DFT results

OsWTa8Sb2 (Pmm2, No. 25) | r²SCAN, intrinsic part, bands filled at 300 K | SHC for spin along the spin-current direction (r2SCAN): 116 ħ/e S/cm | spin Hall conductivity σSH from the r2SCAN meta-GGA: -1288 ħ/e S/cm
WTiC2 (P6_3/mmc, No. 194) | r²SCAN, intrinsic part, bands filled at 300 K (remark: two meshes differ by 22) | SHC for spin along the spin-current direction (r2SCAN): 43 ħ/e S/cm
ReTiSrNaO6 (P4mm, No. 99) | r²SCAN, intrinsic part, bands filled at 300 K (remark: without its moments) | SHC for spin along the spin-current direction (r2SCAN): 87 ħ/e S/cm | spin Hall conductivity σSH from the r2SCAN meta-GGA: -46 ħ/e S/cm
Pt7Al3O6 (P-3m1) | r²SCAN, intrinsic part, bands filled at 300 K | SHC for spin along the spin-current direction (r2SCAN): 766 ħ/e S/cm | spin Hall conductivity σSH from the r2SCAN meta-GGA: 683 ħ/e S/cm
Nb3O (R-3c, No. 167) | r²SCAN, intrinsic part, bands filled at 300 K | SHC for spin along the spin-current direction (r2SCAN): 58 ħ/e S/cm | spin Hall conductivity σSH from the r2SCAN meta-GGA: -439 ħ/e S/cm
ReVTa (Imma, No. 74) | r²SCAN, intrinsic part, bands filled at 300 K | SHC for spin along the spin-current direction (r2SCAN): 102 ħ/e S/cm | spin Hall conductivity σSH from the r2SCAN meta-GGA: -724 ħ/e S/cm
TlAu2Na (Cmcm, No. 63) | r²SCAN, intrinsic part, bands filled at 300 K | SHC for spin along the spin-current direction (r2SCAN): 282 ħ/e S/cm | spin Hall conductivity σSH from the r2SCAN meta-GGA: 168 ħ/e S/cm
Pt2Rh (P-3m1, No. 164) | r²SCAN, intrinsic part, bands filled at 300 K | SHC for spin along the spin-current direction (r2SCAN): 324 ħ/e S/cm | spin Hall conductivity σSH from the r2SCAN meta-GGA: 1942 ħ/e S/cm